When the yttrium zinc hafnium nitride Y$_{8}$ZnHf$_{7}$N$_{16}$ (R-3m) is calculated with r2SCAN, for the best-conducting or the mean polarisation, the energy of the lowest plasmon for the best-conducting or the mean polarisation is 2.20 eV.

We ran HSE06 on the cobalt aluminum oxide CoAlO$_{3}$ (R-3) (temperature: 300) and found that its lattice thermal conductivity along c at 300 K by the Boltzmann equation in HSE06 is 42.86 W/(m K).

We ran r2SCAN on the (101) SrCoSiH surface (P4/nmm) (no spin) and found that its work function is 3.91 eV.

When MgIn$_{2}$As$_{2}$Se$_{2}$S$_{2}$ (P-3m1) is calculated with r2SCAN with spin-orbit coupling, the inversion energy by r2SCAN (negative if inverted) is 0.12 eV.